compound & symmetry & case & functional & result \\
\hline
ScAlN2 & P3m1 & under uniaxial strain of -1.5% in the [11-20] direction & OFR2 & strain-induced change in total energy 1.629 meV atom⁻¹; uniaxial stress (tension positive) -2.791 GPa \\
SnSi2Ge3 & Cm & -2% biaxial strain in the (001) plane & DFT (PBEsol) & strain-induced change in total energy 8.552 meV atom⁻¹; direction-averaged in-plane stress σip (positive for tension) -2.990 GPa \\
wurtzite AlP & P63mc & +2% biaxial strain in the (0001) plane, other dimensions held & GFN1-xTB (tight binding) & strain-induced change in total energy 8.581 meV atom⁻¹; direction-averaged in-plane stress σip (positive for tension) 3.042 GPa \\
In2GaAlO6 & P-6m2 & biaxial ε∥ = +2.4%, (0001) plane & DFT (PBEsol) & strain-induced change in total energy 11.48 meV atom⁻¹; direction-averaged in-plane stress σip (positive for tension) 6.630 GPa \\